DFT results

Crystal & System & Method & Remark & Result \\
\hline
R3m InGaZnO$_{4}$ with Nb substituted for 6.25% of the Ga atoms (7.7×10²⁰ cm⁻³) & layered Ga/Zn ordering, periodically repeated neutral impurities of C$_{s}$ symmetry, r2SCAN lattice of the pure host crystal, spin-orbit coupling not included & LAK on r²SCAN geometries & the same calculation in HSE06 missed its lab check; another form is close in energy, and other methods may prefer it & Fermi energy referenced to the VBM 2.987 eV; increase in the optical gap ΔE$_{g}$,opt 1.015 eV; electron Drude effective mass 0.404 mₑ; bare plasma energy 1.62 eV \\
Sb-doped Si (Fd-3m, 7.7×10²⁰ cm⁻³, 1.56 at.% substitutional Sb) & periodic charge-neutral doping, pristine r2SCAN lattice constants, SOC not included & HSE06 on r²SCAN geometries & this method missed its lab check & Fermi energy referenced to the VBM 1.343 eV; electron Drude effective mass 0.349 mₑ; bare plasma energy 1.75 eV \\